formula  symmetry  system  theory  change in total cell magnetization due to one vacancy [μ_B]
K4AgBiTe  R3m  Vac(Ag)⁰ defect  r2SCAN+rVV10  0.87
Ca2AgCd3As4  Pm  Vac(Ca)⁰ defect  r²SCAN  0.00